Computed values

| Compound | Space group | Case | Method | Remark | Result |
|---|---|---|---|---|---|
| W3Si4 | No. 139 | zinc substituting for silicon (Zn_Si) (10-fold site), 12.5% Zn substitution | SCAN | - | electronic DOS in a window of about ±0.4 eV centered on the Fermi energy 0.275 states/eV per atom |
| A15 Nb3Te | - | yttrium substituting for niobium (Y_Nb), substitution level 1/24 | OFR2 | - | electronic DOS in a window of about ±0.4 eV centered on the Fermi energy 0.534 states/eV per atom |
| Nb2TiC2 | No. 15 | - | OFR2 | - | electronic DOS in a window of about ±0.4 eV centered on the Fermi energy 0.522 states/eV per atom |
| Y2Mn2Ga2B | C2/m | - | GGA-PBEsol | - | electronic DOS in a window of about ±0.4 eV centered on the Fermi energy 0.628 states/eV per atom; G_H 60.83 GPa; Hill-averaged Young's modulus 156.0 GPa; ν_H 0.282; longitudinal sound speed in the polycrystalline material 5.596 km/s; transverse wave speed c_T in a polycrystalline solid 3.084 km/s |
| MnFe3PtNi3 | Cm | - | GGA-PBEsol | not the ground state | electronic DOS in a window of about ±0.4 eV centered on the Fermi energy 1.330 states/eV per atom; spin polarization near E_F -6.10 %; highest spin moment of any atom 2.541 μ_B |
| ZnSr2Ba | No. 99 | neutral zinc vacancy (V_Zn), calculated in a cell of 32 atoms | HISS | - | electronic DOS in a window of about ±0.4 eV centered on the Fermi energy 0.913 states/eV per atom |
| Ru5Co3Zr6Mg2 | No. 6 | - | r²SCAN | - | electronic DOS in a window of about ±0.4 eV centered on the Fermi energy 0.334 states/eV per atom; E_mix (ref. MgZr3Ru4 and MgZr3Co4, both R-3m) 21.21 meV per atom |
| TaMo4CN4 | P3m1 | neutral Ta-on-Mo antisite (site 1 of 4), 40-atom cell | r2SCAN+D3(BJ) | - | electronic DOS in a window of about ±0.4 eV centered on the Fermi energy 0.368 states/eV per atom |
| Al4NiPtRu2 | No. 99 | - | GGA-PBEsol | - | electronic DOS in a window of about ±0.4 eV centered on the Fermi energy 0.446 states/eV per atom |
| RuK2F6 | No. 164 | - | r²SCAN | doubtful: the run may have ended in a false, metastable or unconverged electronic or spin state | electronic DOS in a window of about ±0.4 eV centered on the Fermi energy 0.337 states/eV per atom; spin polarization near E_F -100 % |
| Sn12Au11PtSb12 | No. 146 | - | GGA-PBEsol | - | electronic DOS in a window of about ±0.4 eV centered on the Fermi energy 0.482 states/eV per atom |
| Ni2ZrSi2 | No. 139 | iron substituting for silicon (Fe_Si), substitution level 1/10 | r²SCAN | - | electronic DOS in a window of about ±0.4 eV centered on the Fermi energy 0.614 states/eV per atom; spin polarization near E_F -0.37 %; total magnetic moment per cell 2.146 μ_B; highest spin moment of any atom 2.386 μ_B |
| Al9CoMoNb | No. 149 | - | GGA-PBEsol | - | electronic DOS in a window of about ±0.4 eV centered on the Fermi energy 0.664 states/eV per atom |
| Pd6Cu2B | Fm-3m | - | r2SCAN+rVV10 | doubtful | electronic DOS in a window of about ±0.4 eV centered on the Fermi energy 0.533 states/eV per atom |
| Zr6C2N | No. 162 | hafnium substituting for zirconium (Hf_Zr), substitution level 1/18 | GGA-PBEsol | - | electronic DOS in a window of about ±0.4 eV centered on the Fermi energy 0.832 states/eV per atom |
| NbW4S10 | Cm | neutral S vacancy (site 3 of 10), 30-atom cell | r2SCAN-L | - | electronic DOS in a window of about ±0.4 eV centered on the Fermi energy 0.272 states/eV per atom |